* HgCd3Se4 [P-4m2], temperature: 300: r2SCAN+rVV10 κph ∥ c (300 K, BTE, r2SCAN) 0.63 W/m-K
* BeGaAlTiO6 [Cm]: DFT (PBEsol) magnetic moment 0.00 Bohr magnetons per atom